Task: estimate the PBEsol+DMFT result for the (110) facet of AlNi<sub>2</sub>Sc (Fm-3m, cubic) (film thickness 4.2 Å).
Answer: largest screened d-shell local moment in the paramagnetic phase 0.039 μB, maximum short-time (τ = 0) d-shell moment 0.969 μB and quasiparticle mass enhancement 1.109

Task: estimate the DFT (r2SCAN) result for a substitutional lutetium impurity at the zirconium site (Lu<sub>Zr</sub>) in ZrCu<sub>2</sub>Cs<sub>2</sub>Te<sub>4</sub> (C222, orthorhombic) (on 1 of 4 sublattice sites).
Answer: calculated widest band gap in the vicinity of the Fermi level 1.621 eV and calculated energy separation between the highest filled and lowest empty states 0.000 eV

Q: What does rMS-RPBEl give for a neutral tin monovacancy (V<sub>Sn</sub>) in half-Heusler SnPtMg (24-atom cell, μ<sub>i</sub> = μ<sub>i</sub>(pure element)) (remark: doubtful)?
A: The defect formation enthalpy ΔH<sub>f</sub> is 2.9 eV.

Task: estimate the hybrid DFT (HSE06) result for Ga<sub>4</sub>Pt<sub>6</sub>La (P-6m2, hexagonal).
Answer: D(E) averaged from about 0.4 eV below to about 0.4 eV above E<sub>F</sub> 0.341 states/eV per atom

Q: What does SevenNet-l3i5 (machine-learned potential) give for a neutral rubidium monovacancy (V<sub>Rb</sub>) in BiSnRb (P6<sub>3</sub>mc, hexagonal) (24-atom cell, μ<sub>i</sub> = μ<sub>i</sub>(pure element))?
A: The defect formation enthalpy ΔH<sub>f</sub> is 1.0 eV.

Q: What does DFT (LDA) give for an isolated sheet of Ge<sub>9</sub>S<sub>9</sub>AsSe<sub>8</sub> (closely spaced impurity pair)?
A: The D(E) averaged from about 0.4 eV below to about 0.4 eV above E<sub>F</sub> is 0.074 states/eV per atom.

Experiment gives SnAu5 (R32) a formation enthalpy of -34.8 kJ/mol (ζ′, hcp).
Task: estimate the r2SCAN+SOC result for SnAu<sub>5</sub> (R32, rhombohedral).
Answer: ΔE<sub>f</sub> 0.0 eV per atom

Task: estimate the DFT (PBEsol) result for the (111) facet of β-Co (film thickness 4.0 Å).
Answer: D(E) averaged from about 0.2 eV below to about 0.2 eV above E<sub>F</sub> 0.785 states/eV per atom, degree of spin polarisation around E<sub>F</sub> -59.35 %, maximum site-projected spin moment 1.700 μB, magnetocrystalline anisotropy energy E<sub>MCA</sub> (positive favors an easy axis) 0.077 meV atom⁻¹, magnetocrystalline anisotropy energy per unit film area (positive for an easy axis) 0.477 mJ/m² and local orbital moment on the most magnetic species 0.077 μB

Task: estimate the DFT (r2SCAN) result for As substituting for Si in Nb3Si2 (P4/mbm) (1 in 12).
Answer: D(E) averaged from about 0.4 eV below to about 0.4 eV above E<sub>F</sub> 0.558 states/eV per atom

Q: What does DFT (LDA) give for InCuPd<sub>4</sub> (C2/m, monoclinic)?
A: The D(E) averaged from about 0.2 eV below to about 0.2 eV above E<sub>F</sub> is 0.430 states/eV per atom.

Q: What does TASK give for a substitutional ruthenium impurity at the silicon site (Ru<sub>Si</sub>) in SiN<sub>2</sub> (Pa-3, cubic) (25% Ru doping) (remark: doubtful: the moment doesn't fit the electron count, so bands are partly filled on this k-mesh)?
A: The net spin magnetic moment per cell is 1.886 μB and the maximum site-projected spin moment is 1.471 μB.

Q: What does r2SCAN+SOC give for a neutral mercury antisite on the zinc site (Hg<sub>Zn</sub>) (site 2 of 6) in ordered Hg<sub>0.25</sub>Zn<sub>0.75</sub>S (R3m, rhombohedral) (48-atom cell, μ<sub>i</sub> = μ<sub>i</sub>(pure element)) (remark: doubtful: it includes the strain energy of another functional's geometry)?
A: The defect formation enthalpy ΔH<sub>f</sub> is 1.4 eV.

Q: What does DFT (r2SCAN) give for Hg<sub>6</sub>CdSeTe<sub>2</sub>S<sub>4</sub> (Cm, monoclinic)?
A: The ΔE<sub>f</sub> is -0.3 eV per atom.

Task: estimate the DFT (LDA) result for Cu<sub>4</sub>PtTi (F-43m, cubic).
Answer: D(E) averaged from about 0.4 eV below to about 0.4 eV above E<sub>F</sub> 0.485 states/eV per atom

Q: What does DFT (PBEsol) give for AlCu<sub>4</sub>Sc<sub>5</sub> (P4/mmm, tetragonal)?
A: The mean atomic volume is 17 Å3/atom.

Q: What does HSEsol give for Mg substituting for In in SrAu2In (R-3m) (1 in 8)?
A: The D(E) averaged from about 0.4 eV below to about 0.4 eV above E<sub>F</sub> is 0.383 states/eV per atom.

Task: estimate the r2SCAN-L result for InV<sub>4</sub>C<sub>2</sub>Sb (P-6m2, hexagonal).
Answer: D(E) averaged from about 0.4 eV below to about 0.4 eV above E<sub>F</sub> 0.783 states/eV per atom

Q: What does DFT (r2SCAN) give for the (110) facet of PtZr<sub>2</sub>Mg (P4mm, tetragonal) (film thickness 7.0 Å)?
A: The surface energy σ is 1.6 J/m2.

Task: estimate the DFT (r2SCAN) result for a (110) slab of AlGaPtSc (~12 Å thick, indexed on the ordered crystal's axes).
Answer: vacuum work function 3.4 eV

Q: What does DFT (r2SCAN) give for the (0001) facet of FeNi<sub>3</sub> (P6<sub>3</sub>/mmc, hexagonal) (film thickness 6.0 Å) (remark: doubtful)?
A: The degree of spin polarisation around E<sub>F</sub> is -70.24 %.

Q: What does DFT (PBEsol) give for Cd4S3Te (Cm)?
A: The mean atomic volume is 27 Å3/atom.

Task: estimate the hybrid DFT (HSE06) result for a substitutional selenium impurity at the sulfur site (Se<sub>S</sub>) (site 5 of 8) in Zn<sub>5</sub>Hg<sub>2</sub>CdS<sub>8</sub> (P3m1, trigonal) (on 1 of 24 sublattice sites) (remark: doubtful: it includes the strain energy of another functional's geometry).
Answer: substitution energy E<sub>sub</sub> 0.2 eV

Q: What does DFT (PBEsol) give for V<sub>2</sub>La<sub>2</sub>SrBaO<sub>8</sub> (Amm2, orthorhombic)?
A: The D(E) averaged from about 0.4 eV below to about 0.4 eV above E<sub>F</sub> is 0.341 states/eV per atom, the degree of spin polarisation around E<sub>F</sub> is 57.84 % and the maximum site-projected spin moment is 1.305 μB.

Task: estimate the DFT (r2SCAN) result for a neutral fluorine interstitial defect (F<sub>i</sub>) in ordered Ge<sub>1.5</sub>Si<sub>1.5</sub>N<sub>4</sub> (P-6, hexagonal) (28-atom host supercell) (remark: doubtful: a missing or small moment may come from starting with too little spin, or none).
Answer: net spin magnetic moment per cell 0.002 μB and maximum site-projected spin moment 0.001 μB